Calculated properties

Formula; Case; Functional; Remark; Result
NO adsorption complex on OH-covered amorphous Al2O3, with 7.2 OH groups/nm²; coverage 0.90 × 10¹⁴ cm⁻², molecular state; r2SCAN+rVV10; "one small patch, and a learned potential made the glass; the surface is metastable, as it has a lower form"; "minimum N-Al distance between adsorbate N and surface Al 2.27 angstrom; largest change in nitrogen-oxygen bond length on adsorption -0.004 angstrom"
SiMe2(NMe2)2 adsorbed on bare NiAl(110); coverage 1.08 per nm², intact; r2SCAN+rVV10; -; "minimum N-Al distance between adsorbate N and surface Al 2.31 angstrom; largest change in silicon-nitrogen bond length on adsorption 0.074 angstrom; largest change in carbon-nitrogen bond length on adsorption 0.042 angstrom; largest change in silicon-carbon bond length on adsorption -0.020 angstrom"